compound  symmetry  case  functional  volume [Å³ per atom]
SrCeO3  P3m1  +0.8% biaxial strain in the (0001) plane  CHGNet 0.3.0 (machine-learned potential)  15.9